Simulation summary

crystal  case  method  remark  result
the gas-phase protolysis Rh(Me-amd)(CO)2 + HCOOH → Rh(HCOO)(CO)2 + HMe-amd  HMe-amd: N,N'-dimethylacetamidine, Me-amd: N,N'-dimethylacetamidinate  ωB97X-D3(BJ)  -  first reactant's reacting Rh–N bond length 2.07 Å; MBO(Rh–N) for the reacting bond in the first reactant 0.93; net charge on the Rh atom in reactant 1 by Hirshfeld partitioning 0.22 e; r(H-O) for the reacting bond of reactant 2 0.97 Å; Mayer bond order of the reacting H-O bond in the second reactant 0.95
the gas-phase ligand exchange Rh(Me-amd)(CO)2 + AlH3 → RhH(CO)2 + AlH2(Me-amd)  Me-amd: N,N'-dimethylacetamidinate  ωB97X-D3(BJ)  -  first reactant's reacting Rh–N bond length 2.07 Å; MBO(Rh–N) for the reacting bond in the first reactant 0.93; net charge on the Rh atom in reactant 1 by Hirshfeld partitioning 0.22 e; r(Al-H) for the reacting bond of reactant 2 1.59 Å; Mayer bond order of the reacting Al-H bond in the second reactant 0.95; Hirshfeld charge on Al in the second reactant 0.49 e
gaseous Rh(NMe2)⁺  quartet, cation of: (dimethylamido)rhodium  ωB97X-D3(BJ)  a ground state's spin is unsure  Rh–N interatomic distance 1.972 Å
vapor-phase conversion of RhCl(CO)₂ to Rh((CH₃)₃CNH)(CO)₂ by protonolysis with (CH₃)₃CNH₂ (byproduct HCl)  -  ωB97X-D3(BJ)  -  newly formed Rh–N bond distance in product 1 1.91 Å; Mayer bond order of the first product's new rhodium–nitrogen bond 0.88; Hirshfeld partial charge on the Rh atom of the first product 0.22 e; new H–Cl bond length in the second product 1.28 Å; Mayer bond order of the new H-Cl bond in the second product 0.99
vapor-phase reaction of Rh(CH₂CHCH₂)₃ with SiH₃N(CH₃)₂ to form Rh(CH₂CHCH₂)₂(N(CH₃)₂) and SiH₃CH₂CHCH₂  -  ωB97X-D3(BJ)  -  newly formed Rh–N bond distance in product 1 1.98 Å; Mayer bond order of the first product's new rhodium–nitrogen bond 0.66; Hirshfeld partial charge on the Rh atom of the first product 0.40 e; new Si–C bond length in the second product 1.88 Å; Mayer bond order of the new Si-C bond in the second product 1.03; Si Hirshfeld charge (product 2) 0.31 e